Simulation summary

At the ωB97X-D3(BJ) level, gaseous AuMe⁻ (doublet, anion of: methylgold) shows a Hirshfeld charge on the Au atom of -0.59 e, a Hirshfeld charge on the methyl ligand of -0.41 e, a Hirshfeld spin population on the Au atom of 0.80 and a Hirshfeld spin population on the methyl ligand of 0.20. According to ωB97X-D3(BJ), gaseous Au(PMe3) (name: (trimethylphosphine)gold) has a Hirshfeld charge on the Au atom of -0.26 e, a Hirshfeld charge on the trimethylphosphine ligand of 0.26 e, a Hirshfeld spin population on the Au atom of 0.82 and a Hirshfeld spin population on the trimethylphosphine ligand of 0.18. According to ωB97X-D3(BJ), gaseous AuCl(NH3) (name: amminechlorogold) has a Hirshfeld charge on the Au atom of 0.11 e, a Hirshfeld charge on the Cl atom of -0.39 e and a Hirshfeld charge on the ammine ligand of 0.28 e. At the ωB97X-D3(BJ) level, gaseous AuMe(CNMe) (name: methyl(methyl isocyanide)gold) shows a Hirshfeld charge on the Au atom of 0.14 e, a Hirshfeld charge on the methyl ligand of -0.30 e and a Hirshfeld charge on the methyl isocyanide ligand of 0.15 e.